With PBE, we obtain for the Ga_Al defect (11-fold site) in trigonal Pt2Al3 (P-3m1) (1 in 18) (remark: doubtful: it includes the strain energy of another functional's geometry) an energy of substitution of 0.66 eV.

With PBE, we obtain for the Li_Ge defect (site 1 of 3) in monoclinic SnGe3C4 (Pm) (1 in 12) an energy of substitution of 0.54 eV.

Calculations on the Cd_B defect (site 1 of 4) in trigonal GaB2As3 (P3m1) (1 in 16) with LDA (remark: doubtful: it includes the strain energy of another functional's geometry) yield an energy of substitution of 0.93 eV.

With PBE, we obtain for the Co_Ga defect (site 1 of 2) in monoclinic InGa2AlO6 (Cm) (1 in 6) (remark: doubtful: it includes the strain energy of another functional's geometry) an energy of substitution of 2.74 eV.